AlH(CH3) on Al/Ir-terminated IrAl(110) in the presence of preadsorbed iridium (15.6 × 10¹⁴ atoms/cm²), in-plane cell area 1.02 nm²; rev-vdW-DF2 (remark: a bond is so stretched that an adsorbate may be little more than its pieces; an adsorbed state may be short-lived); minimum adsorbate–surface Al–Ir distance: 2.47 Å; minimum adsorbate–surface H–Ir distance: 1.61 Å; adsorbate Al–C bond length: 1.95 Å; adsorbate C–H bond length: 1.10 Å